Within HSE, tetragonal CsRbHg2Bi2 in #99 is found to have a formation energy per atom of -0.30 eV per atom. SnZn4SSe4 in R3m was studied in LDA (remark: doubtful: it includes the strain energy of another functional's geometry), where its formation energy per atom equals -0.55 eV per atom. Within r²SCAN+D3(BJ)-ATM, orthorhombic Sr2ZnO3 in #62 is found to have a formation energy per atom of -2.58 eV per atom. monoclinic Rb2Li2ThO4 in #12 was studied in HSE, where its formation energy per atom equals -2.32 eV per atom. Within r²SCAN+SOC, hexagonal Hf4CuZnN2 in #187 (remark: doubtful: it includes the strain energy of another functional's geometry) is found to have a formation energy per atom of -0.97 eV per atom. Within GGA-PBEsol, rhombohedral Ca2SeTe in #166 is found to have a formation energy per atom of -1.84 eV per atom. Within PBEsol+D3(BJ), tetragonal Hg3SSe2 in #119 is found to have a formation energy per atom of -0.19 eV per atom. tetragonal La2RuCuC in #123 was studied in HSE, where its formation energy per atom equals -0.27 eV per atom. In3GaB2Sb6 in P3m1 was studied in LDA (remark: doubtful: it includes the strain energy of another functional's geometry), where its formation energy per atom equals 0.28 eV per atom. rhombohedral BaSrZnGa in #160 was studied in r²SCAN+D3(BJ) (remark: doubtful: it includes the strain energy of another functional's geometry), where its formation energy per atom equals -0.31 eV per atom. hexagonal CaIrB in #187 was studied in r²SCAN+rVV10, where its formation energy per atom equals -0.59 eV per atom. tetragonal Mg4ZnS5 in #119 was studied in r²SCAN, where its formation energy per atom equals -1.51 eV per atom. tetragonal La5YIn2N2 in #139 was studied in SevenNet-0 (machine-learned potential), where its formation energy per atom equals -0.93 eV per atom. Within GGA-PBEsol, MgPb4Se2Te3 in R3m is found to have a formation energy per atom of -0.32 eV per atom. tetragonal InB3As2Sb2 in #115 was studied in AM05 (remark: doubtful: it includes the strain energy of another functional's geometry), where its formation energy per atom equals 0.30 eV per atom. monoclinic Sc2InAlN4 in #6 was studied in SOGGA, where its formation energy per atom equals -1.19 eV per atom. Within HSE, trigonal MoHgInF6 in #149 is found to have a formation energy per atom of -2.07 eV per atom. tetragonal Ni5InTe in #123 was studied in r²SCAN+rVV10, where its formation energy per atom equals -0.03 eV per atom. Within MACE-MPA-0 (machine-learned potential), trigonal RbCu3OSe in #156 is found to have a formation energy per atom of -0.59 eV per atom. Within GGA-PBEsol, Sc2AlN3 in P2/m is found to have a formation energy per atom of -1.74 eV per atom. tetragonal ZrNi2Si2 in #139 was studied in r²SCAN, where its formation energy per atom equals -0.85 eV per atom. rhombohedral Nb2B in #160 was studied in MACE-MPA-0 (machine-learned potential), where its formation energy per atom equals -0.31 eV per atom. triclinic Ga3As3Te4Se2 in #2 was studied in PET-OMAD-S (machine-learned potential), where its formation energy per atom equals -0.10 eV per atom. Within r²SCAN, InBiS2 in R3m is found to have a formation energy per atom of -0.40 eV per atom.